Calculated properties

[DD-r2SCANH with spin-orbit coupling] Sr2LaTaO6 (P21/c): offset of the lowest direct gap above the band gap computed with DD-r²SCANH = 0.15 eV
[PBEsol] KAsH2 (C2, monoclinic): mass density = 2.40 g/cm³
[r2SCAN] KPtTl (F-43m, cubic): mean atomic volume = 31.6 Å³ per atom
[r2SCAN+D4] Ti3H4Se8 (P-1, triclinic): theoretical E_gap = 0.00 eV
[PBEsol, from the optical spectrum] NbRuB3 (Cmcm), wavelength: 450, thickness: 10: Drude plasma frequency = 4.27 eV
[r2SCAN] Ag2PbBr4 (C2/m, monoclinic): mass density = 5.94 g/cm³, E_hull (compound itself excluded from the hull) = 25 meV per atom
[r2SCAN+rVV10] K5Ti3O6F5 (P21/m): net spin moment = 0.00 Bohr magnetons per atom
[r2SCAN] CdGeP2 (Pna21, orthorhombic): mass density = 4.56 g/cm³, E_hull (compound itself excluded from the hull) = -15 meV per atom, E_coh = 3.10 eV per atom; vs measured: CdGeP2 (chalcopyrite, I-42d): density = 4.48 g/cm³
[r2SCAN+rVV10, averaged at 300 K] cubic double perovskite Cs2BiCuBr6: average hole effective mass = 0.48 m_e
[r2SCAN, from the Fermi surface] TaTe3 (P21/m, monoclinic): mean plasma energy ħω_p = 3.50 eV
[optB86b-vdW] SiI2 (Pnma, orthorhombic): net spin moment = 0.00 Bohr magnetons per atom
[r2SCAN+rVV10] KBr2 (I4/mmm): mass density = 3.17 g/cm³, E_hull (compound itself excluded from the hull) = 72 meV per atom, E_coh = 2.57 eV per atom, D(EF) = 0.15 per eV per atom